First-principles data

Formula, Symmetry, System, Theory, Remark, "Dissociative adsorption barrier of gas-phase H₂S (MLIP, on MLIP-relaxed structures) [eV]"
scandium platinum silicide (Sc₂Pt₃Si₅), Cmc2₁, (010) surface plane, "PET-MAD, on structures that it relaxed and DFT didn't", "on (010), with the saddle 0.24 eV below the gas", 0.00